MnFeF₄ (P2/m); r2SCAN+U; volume 13 Å³/atom